{"formula": "interstitial O at the coincidence interface of B20 CoSi(001) with Ti-terminated TiN(111)", "case": "1 solute per 1.15 nm², 6:15 surface unit cell match, twist angle 0°, TiN strain 1.5% and -2.4%", "xc": "PBEsol", "remark": "not checked against measurements; an idealized interface, with no sites tried inside the TiN; the interface was relaxed in a higher electronic state", "segregation energy from an interstitial site in bulk CoSi (negative if bound) (most stable site) [eV]": -3.98}